Q: What does r2SCAN give for ZrFe2Cu [R3m]?
A: The maximum on-site magnetic moment is 3.15 Bohr magnetons, the saturation magnetic polarisation Js is 0.80 T, the absolute spin polarisation at the Fermi level is 10 % and the energy by which FM order is favored over the best competing order is 25 meV per magnetic atom.

Q: What does r2SCAN give for TaNb2O5 [Pm-3n]?
A: The net magnetization is 0.00 μB/atom.

Task: estimate the r2SCAN result for the (0001) surface of Ti2N2Se [P63/mmc].
Answer: electron work function 5.94 eV

Task: estimate the r2SCAN result for Au2RuO3 [C2/m].
Answer: mean atomic volume 13.6 Å³ per atom

Task: estimate the r2SCAN result for GdZn3O4 [P21/m].
Answer: mean atomic volume 12.9 Å³ per atom

Task: estimate the r²SCAN+rVV10 result for the (11-1) facet of pentahydrite (MgSO4·5H2O).
Answer: surface energy 0.42 J/m2

Task: estimate the r²SCAN+rVV10 result for Mg2NiP2 [Pmc21].
Answer: density 3.54 g/cc, ΔE vs. competing phases 153 meV atom⁻¹, cohesive energy per atom 3.69 eV per atom and density of states at the Fermi energy 0.51 per eV per atom

Q: What does r2SCAN give for ScAgC [I4/mmm]?
A: The E_form is -0.11 eV per atom.

Q: What does PBEsol give for CaLaNiN2 [I4mm]?
A: The rigidity modulus is 51 GPa and the E is 131 GPa.

Task: estimate the r2SCAN result for Fe2(P2O7)Cl2 [P-3].
Answer: maximum on-site magnetic moment 3.73 Bohr magnetons, saturation magnetic polarisation Js 0.00 T and energy by which FM order is favored over the best competing order -9 meV per magnetic atom

Q: What does r²SCAN+U give for β-MnO2?
A: The rigidity modulus is 118 GPa and the E is 306 GPa.

Q: What does r²SCAN+rVV10 give for β-Sn (without spin polarization)?
A: The E_form is 0.07 eV per atom.
When Sn (grey, Fd-3m) is measured, the formation enthalpy is -2.09 kJ/mol (298 K, relative to white Sn).

Q: What does r²SCAN+U+rVV10 give for VSe2O6 [P4cc]?
A: The bulk modulus B is 48 GPa.

Q: What does r2SCAN give for Cs3Au3Bi2 [Ibam]?
A: The density is 6.91 g/cc, the ΔE vs. competing phases is 58 meV atom⁻¹ and the cohesive energy per atom is 2.52 eV per atom.

Task: estimate the r²SCAN+rVV10 result for FeBi [P-1].
Answer: density 9.27 g/cc, ΔE vs. competing phases 66 meV atom⁻¹, cohesive energy per atom 3.67 eV per atom and density of states at the Fermi energy 0.43 per eV per atom

Task: estimate the r2SCAN result for PrTb2ScFe8Si4C4 [C2/c] (remark: 4f moments left out).
Answer: maximum on-site magnetic moment 1.94 Bohr magnetons, saturation magnetic polarisation Js 0.00 T, absolute spin polarisation at the Fermi level 0.00 % and energy by which FM order is favored over the best competing order -140 meV per magnetic atom

Q: What does r²SCAN+U give for Al2VSi2O8 [P-3]?
A: The bulk modulus B is 133 GPa.

Q: What does r²SCAN0 give for Li2BeCl4 [Fd-3m]?
A: The mean atomic volume is 17.4 Å³ per atom.

Task: estimate the r²SCAN+U result for Cs2MnF5 [P4/mmm].
Answer: density 3.97 g/cc and ΔE vs. competing phases -28 meV atom⁻¹

Task: estimate the r2SCAN result for Cu2NiIn [P3m1].
Answer: E_form -0.09 eV per atom

Q: What does r²SCAN+rVV10 give for the LaCuAl (10-10) surface [P-62m]?
A: The surface energy is 1.31 J/m2.

Task: estimate the r2SCAN result for MgNi2Pd5 [P4/mmm].
Answer: density 9.92 g/cc, ΔE vs. competing phases 36 meV atom⁻¹, cohesive energy per atom 4.15 eV per atom and density of states at the Fermi energy 0.69 per eV per atom

Q: What does r2SCAN give for YZn2MoO6 [C2/m]?
A: The E_form is -2.27 eV per atom.

Task: estimate the r2SCAN result for B3O3N [R32].
Answer: rigidity modulus 69 GPa and E 169 GPa

Q: What does r2SCAN give for AgVF7 [Imma]?
A: The E_form is -2.38 eV per atom.

Task: estimate the r2SCAN result for Cu3ScO3 [P2/c].
Answer: density 5.56 g/cc, ΔE vs. competing phases 83 meV atom⁻¹ and cohesive energy per atom 5.09 eV per atom

Task: estimate the r²SCAN+U result for TiGeO2 [Pmm2].
Answer: density 4.44 g/cc, ΔE vs. competing phases 209 meV atom⁻¹ and density of states at the Fermi energy 0.03 per eV per atom

Task: estimate the r²SCAN+U result for CrRuO4 [I41md].
Answer: E_form -1.70 eV per atom

Q: What does r2SCAN give for the perovskite BiCu3Fe4O12 (111) surface?
A: The surface energy is 1.20 J/m2.

Task: estimate the r²SCAN+U result for La2MgNiO5 [I4/mmm].
Answer: density 6.31 g/cc and ΔE vs. competing phases 70 meV atom⁻¹

Q: What does r2SCAN give for Ba8Cu3Nb5O24 [Amm2]?
A: The bulk modulus B is 122 GPa.

Q: What does r2SCAN give for AlTi3O6 [Pna21]?
A: The E_form is -3.16 eV per atom.